{"compound": "KSnAs", "space_group": "R3m", "method": "r²SCAN", "lattice constant a [Å]": 4.107, "lattice constant c [Å]": 19.62, "density [g/cm³]": 4.044, "mean distance to the nearest neighbour [Å]": 2.942}
{"compound": "Rb2SeCl4IBr", "space_group": "I4mm", "system": "+2.4% biaxial strain in the (110) plane", "method": "r²SCAN", "lattice constant a [Å]": 7.503, "lattice constant c [Å]": 10.51, "density [g/cm³]": 3.362, "mean distance to the nearest neighbour [Å]": 2.763, "shortest distance from Se to its first shell of neighbours [Å]": 2.419, "longest distance from Se to its first shell of neighbours [Å]": 2.773}
{"compound": "GaVO4", "space_group": "I-4", "method": "HSE06", "remark": "doubtful: two programs disagree under PBEsol", "lattice constant a [Å]": 5.564}
{"compound": "MoO3", "space_group": "Pnna", "experiment": "MoO3 (molybdite, orthorhombic, Pnma): density = 4.692 g/cm³ (294 K)", "method": "r²SCAN", "lattice constant a [Å]": 5.622, "lattice constant b [Å]": 7.157, "lattice constant c [Å]": 5.456, "density [g/cm³]": 4.355, "mean distance to the nearest neighbour [Å]": 1.767}
{"compound": "CaPtN", "space_group": "P42/mmc", "system": "biaxially strained by +1.5% in the (110) plane", "method": "r²SCAN", "lattice constant a [Å]": 3.782, "lattice constant c [Å]": 7.158, "density [g/cm³]": 8.087, "mean distance to the nearest neighbour [Å]": 2.128, "shortest distance from N to its first shell of neighbours [Å]": 1.891, "longest distance from N to its first shell of neighbours [Å]": 1.891}
{"compound": "In2Ga2PAs3", "space_group": "Pmm2", "method": "r²SCAN", "lattice constant a [Å]": 4.107, "lattice constant b [Å]": 4.120, "lattice constant c [Å]": 11.74, "density [g/cm³]": 5.220, "mean distance to the nearest neighbour [Å]": 2.487}
{"compound": "AlGaSb2O8", "space_group": "P2", "system": "-1% biaxial strain in the (001) plane", "method": "r²SCAN", "lattice constant a [Å]": 4.457, "lattice constant b [Å]": 5.450, "lattice constant c [Å]": 5.013, "density [g/cm³]": 6.386, "mean distance to the nearest neighbour [Å]": 1.924, "shortest distance from O to its first shell of neighbours [Å]": 1.900}
{"compound": "Mg2Cd2S3Te", "space_group": "R3m", "method": "r²SCAN", "lattice constant a [Å]": 4.214, "lattice constant c [Å]": 41.43, "density [g/cm³]": 3.887, "mean distance to the nearest neighbour [Å]": 2.536}